DFT results

the gas-phase protolysis NbH3Cp2 + HCl → NbH2Cp2Cl + H2 was studied in transition-state theory with Eckart tunneling on PBE0-D3(BJ)//ωB97X-D3(BJ) (remark: the same calculation in ωB97M-V missed its lab check on rates), where its log₁₀[k∞(100 °C)/(cm³ molec⁻¹ s⁻¹)] equals -22.0, its log₁₀[k∞(200 °C)/(cm³ molec⁻¹ s⁻¹)] equals -20.0, its log₁₀[k∞(300 °C)/(cm³ molec⁻¹ s⁻¹)] equals -18.6 and its log₁₀[k∞(400 °C)/(cm³ molec⁻¹ s⁻¹)] equals -17.6.
the gas-phase protolysis Ru(NH2)2F3 + NH3 → Ru(NH2)3F2 + HF was studied in transition-state theory with Eckart tunneling on ωB97M-V//ωB97X-D3(BJ) (remark: this method missed its lab check on rates), where its log₁₀[k∞(100 °C)/(cm³ molec⁻¹ s⁻¹)] equals -14.8, its log₁₀[k∞(200 °C)/(cm³ molec⁻¹ s⁻¹)] equals -14.5, its log₁₀[k∞(300 °C)/(cm³ molec⁻¹ s⁻¹)] equals -14.3 and its log₁₀[k∞(400 °C)/(cm³ molec⁻¹ s⁻¹)] equals -14.1.
Within transition-state theory with Eckart tunneling on ωB97M-V//ωB97X-D3(BJ), the gas-phase ligand exchange MoI4 + SiCl4 → MoClI3 + SiCl3I (remark: not checked against measurements) is found to have a log₁₀[k∞(100 °C)/(cm³ molec⁻¹ s⁻¹)] of -30.4, a log₁₀[k∞(200 °C)/(cm³ molec⁻¹ s⁻¹)] of -27.1, a log₁₀[k∞(300 °C)/(cm³ molec⁻¹ s⁻¹)] of -24.9 and a log₁₀[k∞(400 °C)/(cm³ molec⁻¹ s⁻¹)] of -23.3.
Within transition-state theory with Eckart tunneling on PBE0-D3(BJ)//ωB97X-D3(BJ), the gas-phase ligand exchange Ir(acac)3 + AlH3 → IrH(acac)2 + AlH2(acac) (acac: acetylacetonate) (remark: not checked against measurements; in ωB97M-V at 300 °C it's limited by collisions, so only an upper bound; part of the path wasn't followed, so the barrier may be higher; a far lower saddle may exist; overstated, as the saddle lies below the reactants) is found to have a log₁₀[k∞(100 °C)/(cm³ molec⁻¹ s⁻¹)] of -9.4, a log₁₀[k∞(200 °C)/(cm³ molec⁻¹ s⁻¹)] of -9.3, a log₁₀[k∞(300 °C)/(cm³ molec⁻¹ s⁻¹)] of -9.4 and a log₁₀[k∞(400 °C)/(cm³ molec⁻¹ s⁻¹)] of -9.5.
Within transition-state theory with Eckart tunneling on PBE0-D3(BJ)//ωB97X-D3(BJ), the protonolysis reaction TaBr3F2(g) + HF(g) → TaBr2F3(g) + HBr(g) (remark: the same calculation in ωB97M-V missed its lab check on rates) is found to have a log₁₀[k∞(100 °C)/(cm³ molec⁻¹ s⁻¹)] of -12.6, a log₁₀[k∞(200 °C)/(cm³ molec⁻¹ s⁻¹)] of -12.6, a log₁₀[k∞(300 °C)/(cm³ molec⁻¹ s⁻¹)] of -12.7 and a log₁₀[k∞(400 °C)/(cm³ molec⁻¹ s⁻¹)] of -12.6.
Within transition-state theory with Eckart tunneling on PW6B95-D3(BJ)//ωB97X-D3(BJ), the gas-phase abstraction Ir(Me-amd)(CO)2 + O → Ir(CH3NC(CH2)NCH3)(CO)2 + OH (Me-amd: N,N'-dimethylacetamidinate) (remark: not checked against measurements; overstated, as the saddle lies below the reactants) is found to have a log₁₀[k∞(100 °C)/(cm³ molec⁻¹ s⁻¹)] of -11.4, a log₁₀[k∞(200 °C)/(cm³ molec⁻¹ s⁻¹)] of -11.8, a log₁₀[k∞(300 °C)/(cm³ molec⁻¹ s⁻¹)] of -12.1 and a log₁₀[k∞(400 °C)/(cm³ molec⁻¹ s⁻¹)] of -12.2.
the gas-phase ligand exchange Ru(dmpd)2 + AlCl3 → Ru(dmpd)Cl + Al(dmpd)Cl2 (dmpd: 2,4-dimethylpentadienyl) was studied in transition-state theory with Eckart tunneling on PBE0-D3(BJ)//ωB97X-D3(BJ) (remark: not checked against measurements; in ωB97M-V at 300 °C it's limited by the products' separation, so only an upper bound; overstated, as the saddle lies below the reactants), where its log₁₀[k∞(100 °C)/(cm³ molec⁻¹ s⁻¹)] equals -24.1, its log₁₀[k∞(200 °C)/(cm³ molec⁻¹ s⁻¹)] equals -20.5, its log₁₀[k∞(300 °C)/(cm³ molec⁻¹ s⁻¹)] equals -18.2 and its log₁₀[k∞(400 °C)/(cm³ molec⁻¹ s⁻¹)] equals -16.6.
the gas-phase reaction Ru(C2H5)Cp(CO)2 + SiCl(OSiH3)3 → Ru(C2H5)Cl(CO)2 + Si(OSiH3)3(cyclo[CHCHCHCHCH]) (second reactant: a molecular model of a chloride; surface modeled: silica) was studied in transition-state theory with Eckart tunneling on ωB97M-V//ωB97X-D3(BJ) (remark: not checked against measurements), where its log₁₀[k∞(100 °C)/(cm³ molec⁻¹ s⁻¹)] equals -46.0, its log₁₀[k∞(200 °C)/(cm³ molec⁻¹ s⁻¹)] equals -40.1, its log₁₀[k∞(300 °C)/(cm³ molec⁻¹ s⁻¹)] equals -36.1 and its log₁₀[k∞(400 °C)/(cm³ molec⁻¹ s⁻¹)] equals -33.3.